Compound, Case, Method, Remark, "E_seg, L8 → L2 (negative if favorable) [eV]", Segregation energy from the eighth atomic layer to the fourth atomic layer (between the dimer rows) (negative if favourable) [eV], Segregation energy from the eighth atomic layer to the fourth atomic layer (under a dimer row) (negative if favourable) [eV], E_seg(8→6) (negative = favourable) [eV]
3C-SiC(001) 2×1 covered by H, "neutral O atom on C's site, 1.52 nm² cell", r2SCAN+rVV10, this method missed its lab check; includes a rearrangement of the surface, -0.72, 0.16, 0.31, 0.05